First-principles data

W$_2$MoSi$_6$ (Fmmm, no. 69) by r2SCAN+SOC => density of electronic states g(E) within roughly 0.2 eV on either side of the Fermi level 0.067 states/eV per atom
PtNi$_3$Si$_2$ (P4mm, no. 99) by GGA-PBEsol => density of electronic states g(E) within roughly 0.2 eV on either side of the Fermi level 0.205 states/eV per atom, isotropic shear modulus μ (Hill approximation) 64.61 GPa, modulus of elasticity (Hill average) 176.6 GPa, C$_{11}$ 272.1 GPa, C$_{12}$ 202.4 GPa, C$_{13}$ 165.6 GPa
TiNb$_2$ (Fd$\bar{3}$m, no. 227), constrained to the TiW$_2$ lattice by BLYP => density of electronic states g(E) within roughly 0.2 eV on either side of the Fermi level 2.022 states/eV per atom
Ag$_2$GeTe$_3$ (Imm2, no. 44) by GGA-PBEsol => density of electronic states g(E) within roughly 0.2 eV on either side of the Fermi level 0.223 states/eV per atom, isotropic shear modulus μ (Hill approximation) 13.68 GPa, modulus of elasticity (Hill average) 37.53 GPa, ν$_H$ 0.371, polycrystalline longitudinal sound velocity 3.304 km s⁻¹, v$_t$ (polycrystal) 1.494 km s⁻¹
Sc$_5$SbBi$_4$ (Immm, no. 71) by HSE06 hybrid DFT => density of electronic states g(E) within roughly 0.2 eV on either side of the Fermi level 0.121 states/eV per atom
Cd$_4$SnSe$_5$ (I4/mmm, no. 139), constrained to the Cd$_4$SnS$_5$ lattice by HISS => density of electronic states g(E) within roughly 0.2 eV on either side of the Fermi level 0.082 states/eV per atom
SrPt$_2$Au$_3$ (P6/mmm, no. 191) by r2SCAN meta-GGA => density of electronic states g(E) within roughly 0.2 eV on either side of the Fermi level 0.386 states/eV per atom, direction-averaged Drude plasma frequency 5.079 eV, intraband plasma energy for polarisation parallel to the basal plane 4.777 eV, intraband plasma frequency ω$_p$ (E ∥ c) 5.635 eV, orientationally averaged ρλ figure of merit 16.95 10⁻¹⁶ Ω m², product of resistivity and electron mean free path in the ab plane 18.80 10⁻¹⁶ Ω m²
CdBiP (I212121) by r2SCAN meta-GGA => density of electronic states g(E) within roughly 0.2 eV on either side of the Fermi level 0.021 states/eV per atom